Within r2SCAN+U, NiSeO<sub>4</sub> (nickel selenate) (C2/c, no. 15) is found to have a B/G of 1.40, a speed of sound (longitudinal) of 3.49 km s⁻¹, a S-wave velocity V<sub>S</sub> of 2.11 km s⁻¹, a mean sound velocity v<sub>m</sub> of 2.33 km s⁻¹, a θ<sub>Debye</sub> of 289 K and a minimum lattice thermal conductivity κ<sub>min</sub> of 0.74 W/m-K.